With transition-state theory on r²SCAN+rVV10, we obtain for the reaction [C4H9S]* + MoO2Br2 → Br* + [C4H9S]MoO2Br* at a full inhibitor layer of butanethiol (bound by BuSH → C4H9S* + ½ H2; 5.6 per nm²), less one molecule per cell, on bare TiN(100) surface (1.78 nm² cell, gas at 10 Pa) (remark: not checked against measurements; a higher saddle may lie on the way; from a constrained structure, not a true saddle; in the adsorbed product the ligand only bridges to the surface; other bonds change too; the reference layer relaxed to a lower form; the top is only an upper limit; the top may be a constrained point on the way into the layer; the top of the way in, as none of the reaction's own was located; with estimated vibrations) a log kb (base 10, backward reaction, s⁻¹) at 400 °C of -2.0.
Calculations on the reaction HfCl4 → HfCl4 (which only trades Cl with the surface, and is left with no bond to it) on Cu(100) + ½ ML Cl (4-fold hollow, c(2×2)) (1.01 nm² cell, gas at 10 Pa) with transition-state theory on rev-vdW-DF2//r²SCAN+rVV10 (remark: this method missed its lab check on sticking probabilities; a product has no bond to the surface, and might desorb) yield a log kb (base 10, backward reaction, s⁻¹) at 250 °C of 0.8.
Calculations on the reaction Co(iPr-amd)2 → C16H33CoN4* + H* (by C-H scission; Co(iPr-amd)2 = bis(N,N'-diisopropylacetamidinato)cobalt) on bare Ru(0001) (1.57 nm² cell, gas at 10 Pa) with transition-state theory on r²SCAN+rVV10 (remark: this method missed its lab check on sticking probabilities) yield a log kb (base 10, backward reaction, s⁻¹) at 250 °C of 7.0 and a log10 of the reactive sticking probability at 250 °C of 0.0.